Computed values

Q: What does r²SCAN give for an I atom occupying a Cl lattice site in Ba₂NCl (R3̄m) (1 out of 7)?
A: The theoretical widest gap near the Fermi level is 1.277 eV and the theoretical gap between filled and empty levels is 1.277 eV.

Q: What does r²SCAN give for a neutral Br vacancy defect in ReRb₂Br₆ (Fm3̄m) (calculated in a cell of 36 atoms) (remark: not the ground state)?
A: The theoretical widest gap near the Fermi level is 0.738 eV and the theoretical gap between filled and empty levels is 0.738 eV.

Q: What does HSE06 give for a Be atom occupying an Al lattice site (site 1 of 3) in Al₃Ga₃As₅Sb (Pm) (1 out of 12)?
A: The theoretical widest gap near the Fermi level is 1.010 eV and the theoretical gap between filled and empty levels is 0.000 eV.

Task: estimate the AK13 result for a neutral Hg-on-Cd antisite defect in Zn₂HgCdS₄ (I4̄) (calculated in a cell of 32 atoms).
Answer: theoretical widest gap near the Fermi level 2.124 eV and theoretical gap between filled and empty levels 2.124 eV

Q: What does DD-RSH-CAM give for In substituting for Ga (next to 2 As, 1 P and 1 Sb) in Ga6PAs3Sb2 (C2) (1 in 24)?
A: The theoretical widest gap near the Fermi level is 0.902 eV and the theoretical gap between filled and empty levels is 0.902 eV.

Task: estimate the DD-RSH-CAM result for Pb substituting for Bi in SrBi2Al2O7 (R32) (1 in 8) (remark: doubtful).
Answer: theoretical widest gap near the Fermi level 3.283 eV

Task: estimate the LDA result for a neutral Si-on-Ti antisite defect (site 1 of 2) in Ti₂HfSiO₈ (Imm2) (calculated in a cell of 48 atoms).
Answer: theoretical widest gap near the Fermi level 1.536 eV and theoretical gap between filled and empty levels 1.536 eV

Q: What does vdW-DF-cx give for ZrTiGe2O8 (Cm)?
A: The theoretical widest gap near the Fermi level is 2.826 eV and the theoretical gap between filled and empty levels is 2.826 eV.

Q: What does r2SCAN+rVV10 give for a Re atom occupying a Sn lattice site in stannite SnZnCu₂S₄ (1 out of 5)?
A: The theoretical widest gap near the Fermi level is 0.213 eV and the theoretical gap between filled and empty levels is 0.213 eV.

In experiments on ZnCu2SiTe4 (I-42m), the band gap is 1.47 eV (tetragonal).
Task: estimate the r2SCAN0 result for stannite ZnCu₂SiTe₄.
Answer: theoretical widest gap near the Fermi level 1.975 eV and theoretical gap between filled and empty levels 1.975 eV

Q: What does ωB97X give for Cs₂TeO₂F₄ (C2/m)?
A: The theoretical widest gap near the Fermi level is 10.35 eV and the theoretical gap between filled and empty levels is 10.35 eV.

Task: estimate the HSE06 result for the neutral Sn self-interstitial in SnCdCl₆ (R3̄) (calculated in a cell of 32 atoms).
Answer: theoretical widest gap near the Fermi level 1.782 eV and theoretical gap between filled and empty levels 1.782 eV

Task: estimate the HSE06 result for a Br atom occupying a S lattice site in HgMgS₂ (I4̄2d) (1 out of 16).
Answer: theoretical widest gap near the Fermi level 2.130 eV and theoretical gap between filled and empty levels 0.000 eV

Q: What does r2SCAN+rVV10 give for Cd₇PbS₈ (Amm2)?
A: The theoretical widest gap near the Fermi level is 0.900 eV and the theoretical gap between filled and empty levels is 0.900 eV.

Q: What does HSE06 give for MgZn7O8 (R3m)?
A: The theoretical widest gap near the Fermi level is 2.537 eV and the theoretical gap between filled and empty levels is 2.537 eV.

Q: What does HISS give for a sheet of Mo3S2Se4?
A: The theoretical widest gap near the Fermi level is 2.095 eV and the theoretical gap between filled and empty levels is 2.095 eV.